Computed values

Th3Ni (Cmcm), no spin by DFT-r2SCAN → formation energy from the elements -0.22 eV/atom
trigonal ordered Cs₀.₅Na₀.₅Mg₄SbTe₃ (P-3m1, #164), (01-12) face by r²SCAN+rVV10 → depth of the valence band maximum below the vacuum level in semilocal DFT 4.48 eV, electron affinity (semilocal DFT) 2.96 eV
LaBiAl2O6 (R3) by DFT-r2SCAN → atomic volume 10.9 Å^3/atom
half-Heusler LiMgN, (110) face by the study of adsorption in HSE06+D4 (starting from r²SCAN's structures) (remark: at this coverage) → hydrogen adsorption energy E_ads at the HSE06-D4 level -1.16 eV